Simulation summary

tetragonal ordered PbSe₀.₇₅Te₀.₂₅ (space group I4/mmm, no. 139) was studied in DFT-HSE06, where its computed largest energy gap near the Fermi level equals 0.621 eV and its computed electronic gap between occupied and empty levels equals 0.621 eV.
A neutral Au antisite on the Ni site in tetragonal GaAuNi₂ (space group P4/mmm, no. 123) (32-atom cell, from the pure elements) was studied in MACE-MPA-0 (machine-learned potential), where its formation enthalpy equals 0.66 eV.
The (100) surface of orthorhombic Mg₃S₂Se (space group Immm, no. 71) (7.4 Å film) was studied in DFT-PBEsol, where its computed minimum direct band gap equals 1.608 eV.
tetragonal Ag₈P (space group I4/mmm, no. 139) was studied in DFT-PBEsol, where its lowest zone-center optical phonon frequency (negative if imaginary) equals 79.26 cm⁻¹.
trigonal VTa₄Ti₃C₄ (space group P3m1, no. 156) was studied in DFT-r2SCAN, where its length of lattice vector a equals 3.061 Å and its c equals 19.49 Å.
As on the N site in monoclinic C₂NH₈Br (space group P2₁/m, no. 11) (1 in 4) was studied in HSE06+D3, where its length of lattice vector a equals 4.514 Å, its unit-cell edge length b equals 6.160 Å, its c equals 8.833 Å, its mean distance between the dopant and its 3 nearest neighbours equals 1.510 Å and its volume change per atom equals 6.662 %.
The (110) surface of tetragonal Ag₂RhMg₃ (space group P4/mmm, no. 123) (11.2 Å film) was studied in DFT-HSE06 (remark: doubtful: it includes the strain energy of another functional's geometry), where its γ_surf equals 1.15 J/m2.
A neutral Zn vacancy in cubic ZnPt₆Sb (space group Fm3̄m, no. 225) (32-atom cell) was studied in DFT-r2SCAN, where its density of states within about 0.4 eV of the Fermi energy equals 0.582 states/eV per atom.
Within DFT-r2SCAN, Be8HfZr3 (space group Fmmm) is found to have an average distance between Zr and its 12 nearest neighbours of 2.730 Å.
A neutral C vacancy in hexagonal Hf₂CSb (space group P6₃/mmc, no. 194) (32-atom cell, from the pure elements) was studied in SevenNet-0 (machine-learned potential), where its formation enthalpy equals 2.50 eV.
Within HSE12, a (100) surface slab of Rh₅V₄ (about 8 Å thick ({110} on the underlying cubic axes), with Ir for the outermost Rh) is found to have a computed band gap Eg of 0.00 eV.
Within DFT-r2SCAN, Ge on the In site in tetragonal ordered In₀.₂Al₀.₈P (space group I4̄m2, no. 119) (1 in 5) is found to have a substitutional energy of 1.59 eV.
Within HSE06+D3(BJ), rhombohedral Sb₄Se₃ (space group R3̄m, no. 166) (remark: doubtful: it includes the strain energy of another functional's geometry) is found to have an E_f of -0.16 eV per atom.
Within DFT-r2SCAN, hexagonal CaSr₅Se₆ (space group P6̄2m, no. 189) is found to have an E_f of -2.23 eV per atom.
Within DFT-r2SCAN, a neutral Al antisite on the In site (site 2 of 3) in trigonal ordered In₁.₅Al₂.₅N₃P (space group P3m1, no. 156) (64-atom cell) is found to have a density of states within about 0.4 eV of the Fermi energy of 0.052 states/eV per atom.
monoclinic Cu₂BeGeS₄ (space group C2, no. 5) was studied in PBEsol+U, where its mean atomic volume equals 16.8 Å^3/atom.
Within DFT (LDA), Cd on the Ag site in triclinic AgCN₄H₄ (space group P1̄, no. 2) (1 in 4) (remark: doubtful: it includes the strain energy of another functional's geometry) is found to have a substitutional energy of 0.47 eV.
orthorhombic HgCaSrP₂ (space group Cmc2₁, no. 36) was studied in vdW-DF3-opt2 (remark: doubtful: it includes the strain energy of another functional's geometry), where its E_f equals -0.92 eV per atom.
A neutral Ge vacancy (site 1 of 3) in monoclinic SnGe₅Te₆ (space group Pm, no. 6) (24-atom cell) was studied in DFT-PBEsol, where its computed largest energy gap near the Fermi level equals 0.236 eV and its computed electronic gap between occupied and empty levels equals 0.000 eV.
Sr2Y2Au2SeS5 (space group Pm) was studied in DFT-HSE06, where its ΔE_mix vs. P21/m SrYAuSe₃ and P21/m SrYAuS₃ equals 17.40 meV per atom.
Zn4In4GaGe3 (space group P1) was studied in DFT-r2SCAN, where its computed band gap Eg equals 0.00 eV.
Within DFT-r2SCAN, Co4Sb4Te3S (space group P1) is found to have a ΔE_mix vs. P21/c CoSbS and P21/c CoSbTe of 42.97 meV per atom.
The (10-11) surface of α-quartz GeO2 (space group P3121) (10.3 Å film) was studied in HISS, where its computed band gap Eg equals 3.30 eV. Experiment gives bulk GeO2 (hexagonal, quartz type, P3121) a band gap of 6.6 eV.
In on the Pd site in rhombohedral CuPd₃Ba₈ (space group R3̄m, no. 166) (1 in 6) was studied in DFT-HSE06 (remark: doubtful: it includes the strain energy of another functional's geometry), where its substitutional energy equals 1.44 eV.